Calculated properties

When the reaction [CH3O]* + Ru(dmbd)(CO)3 → [CH3O]Ru(dmbd)(CO)2* + CO (Ru(dmbd)(CO)3 = tricarbonyl(2,3-dimethylbutadiene)ruthenium) at a full inhibitor layer of trimethoxy(propyl)silane (bound by Si(nPr)(OMe)3 → SiC5H13O2* + CH3O*; 1.7 per nm²) on pristine TiN(100) (10 Pa gas pressure, 1.78 nm² cell) is calculated with transition-state theory on r²SCAN+rVV10 (remark: not checked against measurements; its electronic state is in doubt; with estimated vibrations), the k_B T² d ln k/dT for the reaction from the adsorbed state at 250 °C is 2.34 eV, the log10 A (s⁻¹), reaction from the adsorbed state, 250 °C is 11.8 and the log10(k/s⁻¹) from the adsorbed state at 250 °C is -10.7.
When the Mg_Si–N_O pair in α-quartz SiO2 (+1 charge state, S = 1, near-C1 symmetry) is calculated with PBEsol on HSE06 geometries, the net spin magnetization summed over all Mg sites is 0.00 electrons, the net spin magnetization summed over all N sites is 1.28 electrons, the net spin magnetization summed over all O sites is 0.64 electrons and the net spin magnetization summed over all Si sites is 0.08 electrons.
We ran transition-state theory on rev-vdW-DF2//r²SCAN+rVV10 on the reaction N-H* + HfCp(NMe2)3 → N-Hf(C5H5)(NMe2)2* + HNMe2 (HfCp(NMe2)3 = (cyclopentadienyl)tris(dimethylamido)hafnium) at a full inhibitor layer of butanoic acid (bound by nPrCOOH + NH2* → C4H7O2* + NH3; 4.3 per nm²) on a-Si3N4 slab terminated by NH2 (4.3 nm⁻²) and NH (4.3 nm⁻²) (10 Pa gas pressure, 1.16 nm² cell) (remark: not checked against measurements; from a constrained structure, not a true saddle; its edge-sharing tetrahedra may be unusually reactive; one patch of a glass that a learned potential made; the slab has a lower form; with estimated vibrations) and found that its k_B T² d ln k/dT for the reaction from the adsorbed state at 250 °C is 5.78 eV, its log10(k/s⁻¹) from the adsorbed state at 250 °C is -44.7 and its log10 of the probability of reaction per gas-surface collision at 250 °C is -57.4.
When the gas-phase dissociative ionization e⁻ + (CF3)2CO → CF3C(O)CF2 + F⁺ + 2 e⁻ (parent molecule: hexafluoroacetone) is calculated with B2GP-PLYP-D3(BJ)//ωB97X-D3(BJ) (remark: this method's mean absolute error is over its lab check's limit), the E_th (thermochemical, 0 K) is 22.09 eV.